First-principles data

[RPBE] a single W adatom on θ-TaN(0001), with a full layer of NH in the places of the next N (remark: the same calculation in r2SCAN+rVV10 missed its lab check on metal adatoms; the adatom is metastable, as it's lower once it enters or rearranges the surface; it has partly or wholly broken a bond of the surface; an idealized termination): adsorption energy referenced to the isolated gas-phase atom (negative if bound) = -5.533 eV
[r2SCAN+rVV10] metal-ferroelectric-metal stack of (001)-oriented Pca2_1 Hf0.5Zr0.5O2 and Ir(001) electrodes at zero bias, tFE = 8 cation layers, ordered alloy, Ir (FCC) strained to match the FE, single domain, abrupt metal/FE interfaces, P = 0 for cubic fluorite (remark: the same calculation in HSE06 missed its lab check; the electrode is strained by up to 7.4%; an electrode reconstructed): conduction-band offset from the electrode Fermi level (P away from the interface) = 2.16 eV, electron Schottky barrier height with polarization pointing toward the interface = 2.99 eV, hole barrier height for polarization directed away from the interface = 2.45 eV, hole barrier height for polarization directed toward the interface = 1.62 eV
[r2SCAN with half a core hole] InGaZnO4 quenched into the amorphous state at 3 K ps⁻¹, O atom (neighbours Ga at 1.82 Å (which has 4 O), Ga at 1.83 Å (4 O), Zn at 2.00 Å (4 O)), quenched, defect-free, sample ID 7, 1 eV broadening applied, energy calibrant: measured ZnO peak (remark: not checked against measurements; a learned potential made the glass): O K-edge σ_abs at peak 1 of 2 = 1.04 Mb, X-ray absorption cross-section σ at the 2nd of 2 O K-edge peaks = 1.08 Mb
[optB88-vdW on rev-vdW-DF2 geometries] bare Ni(111), ordered monolayer of the carboxylic acid C12H25NO2 (R-COOH → RCOO* + ½ H2, R = 11-aminoundecyl), 4.81 molecules per nm², 1 per cell (remark: not checked against measurements; noisy by about 0.05 eV): work function Φ of the uncoated substrate = 5.39 eV
[harmonic transition-state theory on optB88-vdW//rev-vdW-DF2] reaction Al(Me-amd)I2* → AlI2* + Me-amd* on Al/Cu-terminated θ-CuAl2(101), Me-amd: N,N'-dimethylacetamidinate (remark: the same calculation in rev-vdW-DF2 missed its lab check on barriers; a lower minimum than the products' lies just after the saddle): log10(k_rev/s⁻¹) at 300 °C, per site at unit coverages = 13.1
[DFT (r2SCAN)] NbSi2 (space group P6222), Ir on Si's site (remark: not checked against measurements): solution energy of Ir relative to bulk Ir and bulk Si = 1.37 eV
[HSE06 ΔSCF on r2SCAN geometries] amorphous gallium-zinc oxide (1:5 Ga:Zn), O atom (neighbours Ga at 1.97 Å (which has 4 O), Zn at 1.98 Å (3 O), Zn at 1.99 Å (4 O), Zn at 2.09 Å (3 O); 2.62 Å from the defect) at an O vacancy holding one H (charge +1; as H on metal; the missing O was bonded to 1 Ga and 3 Zn; nearest metals Ga at 1.8 Å, Zn at 2.0 Å, Zn at 2.5 Å, Zn at 2.7 Å and Ga at 3.2 Å) (remark: not checked against measurements; a learned potential made the glass; without the cell's charged background, about 0.2 eV higher per unit of positive charge): O 1s binding energy relative to the average for oxygen in the defect-free film = 0.91 eV
[DD-r2SCAN] cubic C (space group Fd-3m, no. 227), S_C-Be_C complex, lowest-energy configuration for each charge state: relaxation volume of the defect with charge 0 = 10.2 Å³, slope of the defect formation energy versus biaxial strain in the (001) plane (tensile positive) for charge state 0 = -533 meV/%, strain sensitivity of the defect formation energy under [110] uniaxial tensile stress, signed minimum over orientations (q = 0) = -293 meV/%, strain sensitivity of the defect formation energy under [110] uniaxial tensile stress, signed maximum over orientations (q = 0) = -235 meV/%